First-principles data

With PBEsol + Boltzmann transport with a constant relaxation time, we obtain for RbGa7 (R-3m) (crystal structure from r2SCAN) (remark: the same calculation in r2SCAN missed its lab check on Hall coefficients for a constant mean free path; a component's sign depends on the scattering that is assumed; so anisotropic that a polycrystal's value can lie far from the mean) an ordinary R_H at 295 K (H ∥ a, low-field limit, negative if electron-like) of -32.1 ×10⁻¹⁰ m³/C, a low-field ordinary Hall coeff. (295 K, B ∥ c, n-type negative) of 13.2 ×10⁻¹⁰ m³/C and an ordinary Hall effect (OHE) coefficient averaged over orientations at 295 K (weak field, negative for electrons) of -17.0 ×10⁻¹⁰ m³/C.
Calculations on Mo(PF3)6 adsorbed on the Si-terminated (112) surface of tetragonal MoSi2 precovered with Si at 15.7 nm⁻² (periodic surface cell of 1.65 square nanometres) with rev-vdW-DF2 (remark: this method missed its lab check on clean surfaces; the surface itself rearranges; the layer rearranges into a lower form than its reference; the search may have missed a lower arrangement of the layer; the layer is metastable) yield an E_ad (negative = bound) of -1.02 eV and a ΔΔE_ads vs. clean surface (positive = weaker binding) of -0.51 eV.
Calculations on the reaction Si(CH3)3(OC(CF3)(CHC(CF3)(O)))* → hfac* + Si(CH3)3* on Cu(111) (hfac: hexafluoroacetylacetonate) with harmonic transition-state theory on r2SCAN+rVV10//rev-vdW-DF2 (remark: the same calculation in rev-vdW-DF2 missed its lab check on barriers) yield a log10 of the forward rate coefficient in s⁻¹ at 200 °C of -3.1, a log10 of the forward rate coefficient in s⁻¹ at 300 °C of -0.3, a log10 of the forward rate coefficient in s⁻¹ at 400 °C of 1.7, a log10 of the reverse reaction rate per site in s⁻¹ at unit coverages and 300 °C of 3.1 and a base-10 logarithm of the reactive sticking coefficient at 300 °C of -6.4.
With HSE06, we obtain for vacant O site near the junction of HfO2 with the (001) surface of Si (5.3 Å into the amorphous HfO2 from interface 1, the upper (001) face of Si against HfO2, at a site bonded to 3 Hf, Fermi level at the VBM of Si, against O2 molecules) (remark: one site in one model; the defect moves or rebonds away from this site; not converged with the cell's size; a lower structure may be missing; not checked against measurements) a formation energy for a defect charge of +2 of 2.20 eV.
Calculations on an In atom (neighbours O at 2.11, 2.13, 2.16 and 2.18 Å; H at 1.96 Å; nearest metal Ga at 3.40 Å; 1.96 Å from the defect) at an O vacancy holding one H (charge 0; as H on metal; the missing O was bonded to 3 In; nearest metals In at 2.0 Å, In at 2.1 Å, In at 2.1 Å, Ga at 3.5 Å and In at 3.8 Å) in amorphous phase of In-Ga-Zn-O with 3:1:1 cation stoichiometry with LAK on r2SCAN geometries (remark: a learned potential made the glass; it may ionize in a larger cell; this form is never the stable one in HSE06) yield a s-orbital spin population in the atom's PAW sphere of 0.002 electrons, an atomic p spin population (PAW sphere) of 0.005 electrons and a d contribution to the atomic spin moment inside the PAW sphere of 0.007 electrons.
With r²SCAN, we obtain for polar orthorhombic (Pca21) HfO2 with Sr on 3.12% of the cation sites and compensating vacancies on 1.56% of the O sites ((001) film at 0% biaxial strain, one quasi-random Hf31SrO63 cell, lowest unconstrained path found for polarization reversal in 32 formula units) (remark: not checked against measurements) a ferroelectric switching barrier of 36.9 meV per formula unit.
With r²SCAN, we obtain for Cu substituted at the W position in non-crystalline W64B20N16 (site-averaged) (remark: a learned potential made the glass) an electrons lost by Cu according to Bader charge analysis of 0.00 e, a V_B(Cu) of 11.2 Å³, a Cu magmom of 0.0 Bohr magnetons and a d_min(Cu–X), X = any neighbouring atom of 2.21 Å.
Calculations on the V_{Zn}-Si_{Zn} complex in ZnO (charge +1, spin 1/2, about C1 symmetry, nucleus: O with 4 Zn at 1.97 to 1.98 Å, 3.01 Å from the atom with the most spin) with HSE06 yield an isotropic hyperfine parameter a for ¹⁷O of -3.82 MHz, an axial component of the ¹⁷O hyperfine tensor, (A∥ − A_iso)/2 of -5.14 MHz, a C_Q(¹⁷O) of -0.48 MHz, an electric field gradient asymmetry parameter of 0.30, a spin-up minus spin-down electron count in the atom's Voronoi cell of 0.027 electrons and a s-orbital spin population in the atom's PAW sphere of 0.001 electrons.